HSE06 hybrid DFT predicts that AsIn₁₂O₂₈Sb₃ in C2/m has a magnetic moment of 0.0 Bohr magnetons per atom.
r2SCAN meta-GGA predicts that Ga₄P₄SZn in R3m has a ΔEf of -0.6 eV/atom.
the study of a defect (r2SCAN+rVV10, against HSE06's band edges) predicts that Coᵢ in BaBi₂O₄ in C2/m has a defect formation energy E_f (EF at midgap, most favorable chemical potentials) of 0.86 eV and an interstitial E_f at EF = Eg/2 (elemental chemical potential) of 0.63 eV.
HSE06 hybrid DFT gives CuGaSiSe4 in I-4 a calculated Eg of 2.7 eV.
DD-RSH-CAM with spin-orbit coupling predicts that P₂Se₆TlY in P2₁ has a calculated energy by which the lowest direct gap exceeds the band gap with the DD-RSH-CAM functional of 0.23 eV.
HSE06 hybrid DFT predicts that Al₂Ca₅N₈Si₂ in Pbcn has a calculated Eg of 4.0 eV.
r2SCAN+rVV10 gives the (100) surface of BaTeS3 in Pnma a surface formation energy of 0.4 J/m^2.
HSE06 hybrid DFT gives I₆Li₂Te in R3̄ a calculated minimum direct energy gap of 2.63 eV.
HSE06 hybrid DFT predicts that X2-Sc2SiO5 in C2/c has a calculated minimum direct energy gap of 6.45 eV, a theoretical density of 3.50 g/cm^3 and a decomposition energy ΔEd (compound minus competing phases) of 15 meV/atom. Experiment gives it a density of 3.49 g/cm³.
r2SCAN+rVV10 gives the (111) F₆₄SbSi₁₅ surface in P4̄3m a surface formation energy of 0.1 J/m^2.
r2SCAN meta-GGA gives the (102) surface of Cu3SbSe4 in I-42m a surface formation energy of 0.3 J/m^2.
RPA, on RPBE's structures gives the (001) surface of Ni3ZnB2 in C2/m (sites: 1) an adsorption energy of CO in the random phase approximation of -0.41 eV.
derived from HSE06, and from the study of doping limits (r2SCAN, against HSE06's band edges) gives chalcopyrite BCuS₂ an energy span from the hole-doping limit to the electron-doping limit of 2.00 eV.
r2SCAN meta-GGA gives AuGaMg₂ in P2₁/m an incompressibility of 67 GPa.
r2SCAN meta-GGA predicts that the (100) AlCuLiSc surface in F4̄3m has a surface formation energy of 1.6 J/m^2.
r2SCAN meta-GGA predicts that the (10-1) surface of Zr2NiCu in P21/m has a ΔE_H* (r2SCAN) of -0.77 eV, a ΔE_N* (r2SCAN) of -2.21 eV and an E_ads(H) − E_ads(N) (r2SCAN) of 1.44 eV.
r2SCAN meta-GGA gives GeSb₄Se₇ in P3̄m1 an electronic dielectric permittivity εel (r2SCAN meta-GGA) of 23.45.
r2SCAN meta-GGA gives the (010) surface of Cu8GeS6 in Pmn21 an E_vac − E_VBM of 5.3 eV.
DFT (PBEsol) predicts that CHf₃N₂ in Immm has a V/N of 12 A^3/atom.
r2SCAN meta-GGA predicts that the (102) surface of sarcopside Fe3(PO4)2 in P21/c has a surface formation energy of 0.6 J/m^2.
r2SCAN meta-GGA gives the (101) surface of CoPdP in P4/nmm (no spin) a surface formation energy of 1.5 J/m^2.
r2SCAN meta-GGA gives EuPd₂Si₂ in I4/mmm a theoretical density of 7.86 g/cm^3, a decomposition energy ΔEd (compound minus competing phases) of -45 meV/atom, a cohesive energy of 4.79 eV/atom and a total DOS at the Fermi energy of 0.75 per eV per atom.
r2SCAN+rVV10 gives the (101̄4) AsLu₂Te surface in R3̄m a surface formation energy of 0.8 J/m^2.
r2SCANh predicts that C₁₆NbO₄₈Ti₇ in P1̄ has a ΔEf of -2.0 eV/atom.